Relaxed structures from a DFT study of Be on Al's site at the Sb core of the 30° Shockley partial in AlSb (F-43m)

They can include metastable forms and reference structures, such as a clean host or a free molecule. Learned potentials proposed many of the starting structures, and made any amorphous part.

The defect in the dipole's cell (Al287BeSb288, charge -2, net moment 1 μB), relaxed in r2SCAN:
576
Lattice="23.3494 -21.4254 1.0394 22.1577 21.4254 -0.9375 0 0 17.4789" pbc="T T T"
Sb 13.612 10.244 -0.404
Al 16.154 11.126 -0.265
Al 31.299 11.154 -0.327
Sb 18.729 6.678 -0.217
Sb 26.312 6.67 -0.179
Al 21.257 7.561 -0.179
Al 28.826 7.561 -0.237
Sb 21.233 10.236 -0.191
Sb 28.795 10.23 -0.24
Al 23.759 11.126 -0.185
Sb 16.184 13.809 -0.235
Al 18.724 14.695 -0.155
Al 26.286 14.695 -0.179
Al 26.384 3.998 -0.121
Sb 23.764 13.799 -0.144
Sb 18.792 17.371 -0.061
Sb 26.332 17.367 -0.097
Al 16.55 0.439 0.027
Al 24.005 0.432 0.033
Al 21.332 18.277 -0.032
Sb 14.1 -0.507 0.085
Al 14.077 -3.196 0.277
Al 29.267 -3.119 0.25
Sb 31.911 -7.562 0.419
Sb 11.62 -4.192 0.368
Sb 34.464 -3.91 0.415
Al 11.686 -6.807 0.492
Al 34.444 -6.615 0.522
Sb 9.145 -7.625 0.641
Al 6.701 -3.173 0.73
Al 37.027 -3.066 0.911
Sb 6.707 -0.475 0.95
Al 4.264 0.471 1.049
Sb 44.879 -0.466 1.175
Al 42.388 0.446 1.237
Sb 4.615 3.134 1.324
Sb 37.193 -0.406 1.369
Al 7.193 3.988 1.402
Sb 7.242 6.676 1.498
Al 37.578 4.08 1.619
Sb 37.62 6.741 1.659
Al 9.792 7.541 1.694
Sb 12.44 3.062 1.814
Sb 35.071 3.258 1.811
Al 32.587 7.625 1.806
Sb 32.569 10.282 1.833
Al 12.344 11.168 1.757
Al 14.964 3.992 1.943
Sb 14.911 6.675 1.862
Sb 30.094 6.681 1.939
Sb 17.432 10.243 1.933
Sb 10.434 -0.695 1.956
Al 30.157 4.006 2.004
Sb 22.528 6.671 2.014
Al 17.446 7.563 1.955
Al 25.048 7.559 2.006
Sb 25.018 10.231 1.997
Al 19.966 11.128 1.991
Al 27.537 11.122 1.953
Sb 19.983 13.805 2.032
Sb 27.532 13.79 1.99
Sb 32.739 -0.453 2.119
Sb 20.076 3.111 2.06
Sb 27.652 3.107 2.068
Al 22.596 3.997 2.076
Al 22.514 14.697 2.051
Sb 22.573 17.373 2.142
Al 25.105 18.277 2.112
Sb 25.301 -0.46 2.217
Al 12.813 0.421 2.203
Al 20.242 0.44 2.226
Al 27.81 0.435 2.179
Sb 17.746 -0.458 2.26
Sb 20.398 -18.299 2.398
Al 22.92 -17.394 2.363
Sb 22.991 -14.717 2.444
Al 22.988 -6.69 2.447
Sb 22.925 -4.017 2.372
Al 17.858 -3.132 2.387
Al 25.446 -3.131 2.378
Al 17.973 -13.805 2.507
Al 25.521 -13.827 2.455
Sb 17.976 -11.136 2.534
Sb 25.546 -11.148 2.483
Al 28.08 -10.264 2.532
Al 20.492 -10.249 2.484
Sb 20.469 -7.577 2.464
Sb 28.071 -7.585 2.5
Al 15.419 -6.707 2.541
Sb 15.36 -4.039 2.469
Sb 30.563 -4.012 2.478
Al 33.09 -3.077 2.531
Al 30.604 -6.69 2.58
Al 10.43 -3.308 2.575
Al 35.054 0.72 2.62
Sb 33.166 -11.184 2.686
Al 12.937 -10.28 2.666
Sb 12.921 -7.624 2.69
Sb 35.716 -7.558 2.739
Al 7.89 -6.744 2.841
Sb 7.9 -4.086 2.906
Al 38.267 -6.703 2.979
Al 8.185 0.418 3.018
Sb 38.326 -4.024 3.071
Al 40.89 -3.146 3.173
Sb 3.07 -0.464 3.235
Al 0.584 0.452 3.301
Sb 41.145 -0.476 3.405
Al 38.65 0.399 3.508
Sb 8.511 3.059 3.571
Sb 38.8 3.101 3.754
Al 11.085 3.902 3.936
Sb 11.075 6.611 3.907
Al 36.365 7.621 3.863
Al 33.868 4.183 4.007
Sb 33.828 6.821 3.999
Al 13.609 7.548 4.023
Sb 13.614 10.246 3.967
Al 31.313 11.15 4.04
Al 28.833 7.573 4.129
Sb 28.801 10.243 4.129
Al 16.153 11.134 4.107
Sb 16.177 13.819 4.139
Sb 16.261 3.108 4.168
Sb 31.425 3.108 4.176
Al 18.789 3.998 4.227
Al 26.383 3.998 4.247
Sb 18.727 6.675 4.155
Sb 26.319 6.672 4.188
Al 21.255 7.56 4.192
Sb 21.235 10.236 4.178
Al 23.761 11.128 4.186
Sb 23.775 13.804 4.225
Al 18.719 14.698 4.22
Al 26.3 14.7 4.192
Al 31.518 0.412 4.328
Sb 23.872 3.107 4.272
Sb 18.78 17.374 4.321
Sb 26.352 17.377 4.273
Al 21.322 18.277 4.342
Sb 21.529 -0.455 4.411
Sb 29.019 -0.461 4.41
Al 16.434 0.438 4.412
Al 24.032 0.435 4.392
Sb 24.167 -18.294 4.54
Al 21.646 -3.128 4.545
Sb 13.93 -0.477 4.483
Al 19.145 -17.401 4.601
Al 26.71 -17.395 4.556
Sb 26.783 -14.715 4.642
Al 21.732 -13.825 4.637
Sb 24.257 -7.582 4.642
Al 19.202 -6.69 4.65
Sb 19.137 -4.018 4.576
Sb 26.727 -4.025 4.587
Al 29.252 -3.124 4.629
Sb 19.213 -14.721 4.676
Al 29.328 -13.837 4.712
Sb 21.749 -11.147 4.667
Sb 29.361 -11.15 4.729
Al 24.274 -10.258 4.664
Al 16.717 -10.25 4.73
Sb 16.693 -7.583 4.717
Al 26.785 -6.699 4.67
Al 14.096 -3.15 4.65
Sb 14.209 -11.15 4.828
Al 31.901 -10.258 4.847
Sb 31.916 -7.561 4.789
Sb 34.483 -3.909 4.78
Al 11.645 -6.705 4.867
Al 34.451 -6.616 4.889
Sb 11.6 -4.029 4.861
Sb 9.138 -7.613 5.016
Al 6.725 -3.154 5.139
Al 35.113 0.719 5.234
Al 37.067 -3.101 5.26
Sb 6.95 -0.471 5.253
Al 4.437 0.444 5.373
Sb 44.824 -0.465 5.569
Al 42.327 0.445 5.643
Sb 37.425 -0.475 5.719
Sb 4.642 3.12 5.683
Al 7.211 3.978 5.754
Sb 7.253 6.669 5.854
Al 37.604 4.086 5.958
Sb 37.626 6.748 6.027
Sb 35.114 3.236 6.135
Al 9.8 7.536 6.061
Al 12.345 11.169 6.127
Sb 12.413 3.05 6.194
Sb 14.904 6.665 6.235
Al 32.58 7.638 6.211
Sb 32.566 10.293 6.22
Al 14.945 3.978 6.321
Al 30.146 4.012 6.342
Sb 30.089 6.687 6.309
Al 17.44 7.558 6.325
Sb 17.431 10.238 6.3
Al 27.537 11.12 6.326
Sb 20.079 3.112 6.431
Sb 27.643 3.108 6.438
Al 22.598 3.997 6.447
Sb 22.53 6.671 6.383
Al 25.05 7.558 6.373
Sb 25.018 10.231 6.367
Al 19.966 11.124 6.36
Sb 19.989 13.801 6.398
Sb 27.529 13.788 6.368
Al 22.519 14.698 6.418
Sb 32.958 -0.392 6.472
Sb 22.581 17.374 6.505
Al 25.112 18.284 6.48
Sb 17.749 -0.456 6.592
Sb 25.268 -0.464 6.607
Al 20.246 0.44 6.573
Al 27.767 0.435 6.579
Al 22.913 -17.395 6.736
Sb 22.915 -4.018 6.748
Al 12.65 0.405 6.668
Sb 20.386 -18.299 6.772
Sb 22.989 -14.717 6.814
Al 25.519 -13.822 6.826
Sb 20.464 -7.574 6.84
Al 22.983 -6.691 6.82
Sb 15.363 -4.03 6.838
Sb 30.588 -3.991 6.842
Al 17.862 -3.128 6.753
Al 25.436 -3.134 6.752
Al 17.978 -13.8 6.875
Sb 17.976 -11.131 6.908
Sb 25.549 -11.143 6.852
Al 28.084 -10.258 6.902
Al 20.492 -10.247 6.857
Sb 28.082 -7.576 6.868
Al 15.419 -6.701 6.903
Al 30.617 -6.675 6.947
Al 33.121 -3.043 6.888
Al 12.936 -10.276 7.018
Sb 12.919 -7.619 7.021
Sb 33.169 -11.188 7.054
Sb 35.713 -7.557 7.112
Al 10.397 -3.24 7.148
Al 7.884 -6.745 7.229
Sb 7.886 -4.089 7.317
Al 38.261 -6.699 7.361
Sb 38.31 -4.017 7.469
Sb 3.133 -0.456 7.542
Al 8.063 0.444 7.548
Al 40.873 -3.137 7.555
Sb 10.433 -0.649 7.615
Al 0.638 0.45 7.626
Sb 41.056 -0.459 7.824
Al 38.552 0.474 7.965
Sb 8.473 3.088 7.961
Sb 38.785 3.148 8.136
Al 36.362 7.626 8.231
Al 11.064 3.897 8.317
Al 33.866 4.062 8.349
Sb 11.069 6.607 8.282
Sb 13.613 10.244 8.337
Sb 33.853 6.732 8.357
Al 13.603 7.546 8.393
Al 31.299 11.159 8.416
Sb 16.268 3.103 8.538
Sb 31.39 3.136 8.534
Sb 18.729 6.679 8.524
Al 28.826 7.563 8.503
Sb 21.234 10.237 8.549
Sb 28.795 10.233 8.502
Al 16.155 11.127 8.475
Sb 16.186 13.81 8.505
Al 31.604 0.473 8.615
Sb 23.869 3.105 8.645
Al 18.787 4.003 8.596
Al 26.382 3.999 8.62
Sb 26.311 6.671 8.561
Al 21.257 7.562 8.562
Al 23.76 11.127 8.557
Sb 23.768 13.803 8.597
Al 18.728 14.696 8.585
Al 26.291 14.7 8.569
Sb 29.096 -0.451 8.743
Sb 18.799 17.373 8.679
Sb 26.33 17.374 8.651
Al 21.343 18.278 8.709
Sb 14.047 -0.474 8.83
Sb 21.487 -0.455 8.792
Al 16.516 0.434 8.78
Al 23.995 0.432 8.775
Sb 24.18 -18.295 8.901
Al 26.722 -17.399 8.913
Al 21.631 -3.127 8.92
Al 19.147 -17.395 8.977
Sb 19.214 -14.717 9.047
Sb 26.789 -14.719 9.003
Al 21.734 -13.824 9.008
Sb 21.754 -11.146 9.035
Al 24.279 -10.256 9.034
Sb 24.264 -7.58 9.009
Al 19.186 -6.686 9.022
Al 26.792 -6.694 9.037
Sb 19.117 -4.013 8.956
Sb 26.738 -4.018 8.952
Al 14.102 -3.153 9.033
Al 29.267 -3.119 8.99
Al 29.335 -13.847 9.074
Sb 29.363 -11.157 9.095
Al 16.704 -10.246 9.101
Sb 16.674 -7.576 9.092
Sb 14.188 -11.131 9.205
Al 31.902 -10.262 9.214
Sb 31.912 -7.564 9.159
Sb 34.465 -3.911 9.154
Al 11.686 -6.811 9.254
Al 34.445 -6.616 9.261
Sb 11.666 -4.184 9.276
Sb 9.142 -7.615 9.394
Al 6.687 -3.132 9.534
Al 37.028 -3.067 9.65
Sb 6.767 -0.445 9.714
Al 4.303 0.461 9.787
Sb 44.897 -0.465 9.91
Al 42.401 0.444 9.974
Sb 37.193 -0.406 10.107
Sb 4.617 3.131 10.063
Al 7.191 3.99 10.142
Sb 7.243 6.677 10.236
Al 37.579 4.081 10.356
Sb 37.62 6.742 10.396
Al 9.795 7.535 10.434
Sb 35.071 3.259 10.549
Al 32.587 7.631 10.547
Al 12.344 11.166 10.497
Sb 12.426 3.048 10.563
Sb 14.907 6.669 10.603
Sb 32.569 10.288 10.576
Al 14.948 3.984 10.685
Al 30.158 4.008 10.743
Sb 30.095 6.683 10.68
Al 17.441 7.56 10.695
Al 25.047 7.559 10.747
Sb 17.431 10.241 10.673
Sb 25.017 10.231 10.738
Al 19.965 11.127 10.732
Al 27.536 11.124 10.697
Sb 27.532 13.791 10.737
Sb 20.071 3.11 10.802
Sb 27.652 3.108 10.807
Al 22.591 3.996 10.817
Sb 22.526 6.67 10.755
Sb 19.985 13.805 10.772
Al 22.516 14.699 10.793
Sb 10.37 -0.681 10.912
Sb 32.74 -0.453 10.857
Al 27.81 0.436 10.917
Sb 22.579 17.375 10.887
Al 25.114 18.279 10.87
Sb 17.718 -0.454 11.015
Sb 25.301 -0.46 10.954
Al 12.746 0.401 10.996
Al 20.221 0.438 10.972
Sb 20.403 -18.3 11.136
Al 22.926 -17.397 11.1
Sb 22.924 -4.017 11.109
Al 17.842 -3.127 11.142
Al 25.445 -3.131 11.116
Sb 22.995 -14.719 11.181
Al 17.973 -13.804 11.245
Al 25.525 -13.829 11.192
Sb 25.548 -11.15 11.221
Al 20.492 -10.248 11.222
Sb 20.468 -7.576 11.201
Sb 28.073 -7.587 11.237
Al 22.986 -6.69 11.185
Sb 15.338 -4.019 11.242
Sb 30.563 -4.013 11.216
Sb 17.976 -11.134 11.271
Al 28.082 -10.267 11.269
Al 15.405 -6.69 11.285
Al 30.605 -6.691 11.318
Al 33.09 -3.078 11.269
Sb 33.167 -11.188 11.425
Al 12.932 -10.259 11.419
Al 35.054 0.72 11.357
Sb 12.906 -7.6 11.467
Sb 35.717 -7.559 11.478
Al 10.427 -3.255 11.486
Al 7.887 -6.737 11.604
Al 38.267 -6.704 11.719
Sb 7.9 -4.083 11.677
Sb 38.327 -4.024 11.81
Al 40.892 -3.147 11.911
Al 8.181 0.419 11.88
Sb 3.09 -0.461 11.976
Al 0.599 0.45 12.039
Sb 41.149 -0.476 12.14
Al 38.654 0.398 12.244
Sb 8.488 3.075 12.326
Sb 38.802 3.1 12.49
Al 36.366 7.618 12.6
Al 11.068 3.892 12.681
Al 33.868 4.183 12.745
Sb 11.072 6.604 12.652
Sb 33.828 6.82 12.737
Sb 13.612 10.242 12.708
Al 13.604 7.543 12.763
Al 16.151 11.132 12.846
Al 31.313 11.16 12.783
Sb 16.249 3.098 12.91
Sb 31.425 3.108 12.915
Sb 18.722 6.67 12.895
Sb 26.32 6.673 12.928
Al 21.251 7.558 12.932
Al 28.833 7.575 12.87
Sb 21.233 10.234 12.918
Sb 28.802 10.245 12.87
Al 23.759 11.128 12.927
Sb 16.175 13.817 12.879
Al 26.298 14.702 12.94
Sb 23.873 3.107 13.01
Al 18.778 3.992 12.968
Al 26.384 3.999 12.986
Sb 23.773 13.803 12.966
Al 18.718 14.696 12.959
Sb 26.367 17.377 13.029
Sb 21.531 -0.456 13.145
Sb 29.02 -0.462 13.147
Al 24.033 0.435 13.129
Al 31.519 0.412 13.066
Sb 18.778 17.373 13.06
Al 21.319 18.277 13.082
Al 16.398 0.428 13.179
Sb 24.169 -18.295 13.28
Al 19.147 -17.402 13.337
Al 26.712 -17.395 13.295
Sb 19.14 -4.02 13.315
Sb 26.729 -4.026 13.324
Al 21.648 -3.128 13.284
Sb 13.887 -0.483 13.281
Sb 19.215 -14.722 13.412
Sb 26.785 -14.716 13.381
Al 21.734 -13.826 13.374
Sb 21.751 -11.148 13.403
Al 24.276 -10.259 13.402
Sb 24.258 -7.583 13.378
Al 19.2 -6.691 13.387
Al 26.787 -6.701 13.408
Al 14.017 -3.163 13.426
Al 29.254 -3.124 13.366
Al 29.329 -13.837 13.451
Sb 29.361 -11.15 13.468
Al 16.716 -10.247 13.466
Sb 16.69 -7.581 13.452
Sb 31.917 -7.561 13.527
Sb 34.483 -3.909 13.518
Sb 14.212 -11.155 13.565
Al 31.902 -10.259 13.585
Al 11.63 -6.631 13.647
Al 34.451 -6.616 13.627
Sb 9.143 -7.607 13.77
Sb 11.516 -3.964 13.806
Al 6.753 -3.173 13.939
Al 37.067 -3.101 13.998
Al 35.113 0.719 13.971
Sb 6.907 -0.48 14.057
Al 4.413 0.447 14.147
Sb 44.822 -0.464 14.302
Al 42.326 0.445 14.379
Sb 4.635 3.124 14.429
Sb 37.427 -0.474 14.455
Al 7.202 3.989 14.503
Sb 7.248 6.677 14.602
Al 37.605 4.082 14.694
Sb 37.629 6.742 14.762
Al 9.797 7.54 14.799
Sb 12.385 3.014 14.947
Sb 35.115 3.235 14.873
Al 32.58 7.635 14.949
Al 12.344 11.169 14.866
Sb 14.893 6.648 14.975
Sb 30.089 6.685 15.048
Sb 17.425 10.23 15.039
Sb 32.567 10.288 14.958
Al 14.925 3.955 15.06
Al 30.147 4.011 15.08
Sb 22.531 6.672 15.122
Al 17.43 7.547 15.064
Al 25.052 7.562 15.112
Sb 25.022 10.234 15.106
Al 19.961 11.119 15.1
Al 27.541 11.13 15.066
Sb 19.983 13.797 15.137
Sb 27.542 13.798 15.108
Sb 32.958 -0.393 15.21
Sb 20.081 3.111 15.168
Sb 27.644 3.107 15.177
Al 22.599 3.998 15.185
Al 22.513 14.694 15.157
Sb 22.572 17.37 15.245
Al 25.102 18.277 15.22
Sb 17.767 -0.463 15.324
Sb 25.272 -0.465 15.342
Al 20.258 0.44 15.31
Al 27.769 0.435 15.317
Sb 20.385 -18.299 15.511
Al 22.912 -17.395 15.474
Sb 22.921 -4.02 15.483
Al 17.864 -3.136 15.491
Al 25.44 -3.134 15.489
Al 12.594 0.365 15.502
Sb 22.988 -14.717 15.553
Al 17.979 -13.802 15.611
Al 25.518 -13.822 15.564
Sb 17.978 -11.134 15.643
Sb 25.548 -11.143 15.591
Al 28.084 -10.258 15.641
Al 20.494 -10.249 15.594
Sb 20.467 -7.577 15.575
Sb 28.082 -7.576 15.607
Al 15.416 -6.706 15.641
Al 22.985 -6.693 15.557
Sb 15.369 -4.038 15.57
Sb 30.588 -3.99 15.581
Al 33.121 -3.043 15.627
Al 30.617 -6.675 15.685
Sb 33.167 -11.185 15.794
Al 12.938 -10.285 15.753
Sb 12.922 -7.636 15.752
Sb 35.712 -7.556 15.851
Al 7.891 -6.697 15.97
Be 10.376 -3.281 15.964
Al 38.26 -6.699 16.1
Sb 8.043 -4.053 16.06
Sb 38.307 -4.017 16.208
Al 40.869 -3.136 16.293
Sb 3.096 -0.461 16.294
Al 8.053 0.436 16.323
Al 0.612 0.454 16.371
Sb 10.356 -0.844 16.477
Sb 41.054 -0.458 16.56
Al 38.55 0.474 16.703
Sb 8.473 3.084 16.704
Sb 38.784 3.148 16.876
Sb 11.067 6.616 17.022
Al 36.365 7.614 16.968
Al 11.059 3.91 17.056
Al 33.866 4.059 17.088
Sb 33.853 6.728 17.095
Al 13.603 7.546 17.132
Sb 16.271 3.102 17.272
Sb 31.39 3.134 17.273
Al 18.792 4.002 17.332
Al 31.604 0.472 17.354
Sb 23.871 3.104 17.382
Sb 21.5 -0.457 17.526
Sb 29.096 -0.452 17.482
Sb 24.173 -18.293 17.643
Al 19.145 -17.395 17.716
Al 26.714 -17.394 17.655
Sb 26.785 -14.715 17.745
Al 21.733 -13.823 17.747
Sb 24.264 -7.58 17.749
Sb 19.131 -4.02 17.687
Sb 26.739 -4.017 17.692
Al 21.641 -3.129 17.656
Sb 19.212 -14.716 17.786
Al 29.33 -13.841 17.818
Sb 29.36 -11.153 17.837
Sb 21.754 -11.146 17.775
Al 16.708 -10.254 17.837
Al 24.278 -10.256 17.773
Sb 16.682 -7.586 17.824
Al 19.192 -6.692 17.759
Al 26.792 -6.694 17.776
Sb 14.195 -11.147 17.935
Al 31.9 -10.259 17.954
